Calculated properties

| crystal | symmetry | functional | result |
|---|---|---|---|
| Tb2ZrS5 | Pnma | DFT-r2SCAN | effective mass of holes in the c direction 0.50 m_e; effective mass of holes in the b direction 0.78 m_e; hole effective mass along a 0.94 m_e |
| La-Sc-Pd-Al compound La2ScPd3Al4 | P-4m2 | DFT-r2SCAN | unscreened Drude plasma frequency ħω_p 3.64 eV; lowest principal unscreened plasma frequency 1.77 eV; first (lowest) plasmon energy 12.94 eV; negative of the ratio of the real to the imaginary part of the permittivity at 633 nm 0.53; solar absorptance at zero transmittance 38 %; T_lum (film thickness 10 nm) 35 % |
| BrN2Nd3Se | Pnma | r2SCAN+rVV10 | energy spacing of the two uppermost valence bands 0.00 eV |
| Ag-Zn-Ga compound Ag4Zn7Ga | P-3m1 | DFT-r2SCAN | imaginary dielectric function ε2 (interband only) at 0.5 eV 167; imaginary dielectric function ε2 (interband only) at 0.75 eV 95; imaginary dielectric function ε2 (interband only) at 1 eV 44; imaginary dielectric function ε2 (interband only) at 1.25 eV 26; imaginary dielectric function ε2 (interband only) at 1.5 eV 19; imaginary dielectric function ε2 (interband only) at 2 eV 16 |
| H2I4LaPu | P-6m2 | r2SCAN+rVV10 | absolute local spin moment on Pu including SOC 4.28 Bohr magnetons; total spin mag. moment incl. SO coupling 4.85 μB per formula unit |
| potassium cerium bromide (KCeBr4) | C2/m | DFT-HSE06 | calculated band gap 4.25 eV |
| lanthanum gold sulfide (La5AuS4) | C2/m | r2SCAN+rVV10 | spectral position of the reflectivity minimum 480 nm; reflectivity at the dip wavelength 14 % |
| Br2Cs2I4Pu | C2/m | r2SCAN+rVV10 | average electron effective mass 16.00 m_e |
| Y-Rh-Pt compound Y3Rh8Pt | R-3m | DFT-r2SCAN | D(EF) 0.74 per eV per atom |
| cadmium beryllium bromide (Cd2BeBr6) | C2/c | r2SCAN+rVV10 | energy above hull (E_hull) 65 meV per atom; E_coh 2.73 eV/atom; theoretical density 4.46 g/cm3 |
| Ba-Ni-Al compound BaNi2Al5 | Immm | DFT-r2SCAN | average volume per atom 18.3 A^3/atom |
| manganese(II) hydrogen sulfate | P21/c | r2SCAN+U | C11 52.9 GPa; C12 32.0 GPa; C13 13.4 GPa; C22 93.0 GPa; C23 27.1 GPa; C33 32.6 GPa |